V2W3Cr2 (R-3m) was studied in DFT (r2SCAN) (remark: metallic, and in good metals electrons carry most of the heat), where its bulk over shear modulus equals 1.88, its longitudinal sound speed equals 5.24 km/s, its transverse sound speed equals 2.93 km/s, its mean sound speed equals 3.26 km/s, its Debye temperature equals 403 K and its minimum lattice thermal conductivity equals 1.1 W/(m K).